DFT results

When the (010) surface of InGaS2Se (Cm) (5.7 Å film) is calculated with hybrid DFT (HSE06), the calculated direct gap E_g,dir is 2.762 eV. When BiGaO3(11-20) (R-3) (10.3 Å thick) is calculated with r²SCAN+D3(BJ)-ATM, the calculated direct gap E_g,dir is 3.204 eV. We ran r²SCAN-L on Sr2AsCl (R-3m) and found that its calculated direct gap E_g,dir is 1.608 eV. When a two-dimensional (2D) nanosheet of Pt3TeS4Se (R3) (2 layers thick) is calculated with r²SCAN+D3(BJ), the calculated direct gap E_g,dir is 0.750 eV. We ran HSEsol on LiPoO2Br(010) (P21/m) (8.2 Å thick) and found that its calculated direct gap E_g,dir is 3.822 eV. When Sr2ScO3Cl(100) (P4/nmm) (6.1 Å thick) is calculated with hybrid DFT (HSE06), the calculated direct gap E_g,dir is 3.905 eV. When RbAuSeS2(010) (C2/c) (12.4 Å thick) is calculated with hybrid DFT (HSE06), the calculated direct gap E_g,dir is 2.780 eV. When In3GaPSb3(010) (Cm) (11.1 Å thick) is calculated with hybrid DFT (HSE06), the calculated direct gap E_g,dir is 1.243 eV. When Ba2Bi2S5 (C2/m) is calculated with HISS+SOC (remark: doubtful: the k-points may have missed a band edge, or a crossing of bands), the calculated direct gap E_g,dir is 1.505 eV. When Cs2AgAuCl2Br4(100) (I4/mmm) (11.3 Å thick) is calculated with HSEsol, the calculated direct gap E_g,dir is 1.907 eV. When La2GeS5(100) (Pbam) (7.7 Å thick) is calculated with HSE12, the calculated direct gap E_g,dir is 1.702 eV. When the (001) surface plane of aragonite (calcium carbonate) (4.0 Å thick) is calculated with HISS, the calculated direct gap E_g,dir is 6.279 eV. When a two-dimensional (2D) nanosheet of ZrS2Br2 (C2/m) (3 layers thick) is calculated with HISS, the calculated direct gap E_g,dir is 2.858 eV. When LiSrBi(100) (P4/nmm) (4.8 Å thick) is calculated with hybrid DFT (HSE06), the calculated direct gap E_g,dir is 0.818 eV. We ran DFT-PBEsol on the (100) surface of CuSn2GaO4 (C2/m) (5.6 Å film) and found that its calculated direct gap E_g,dir is 2.181 eV. When MgAgCl3(001) (P21/m) (17.7 Å thick) is calculated with HISS, the calculated direct gap E_g,dir is 4.656 eV.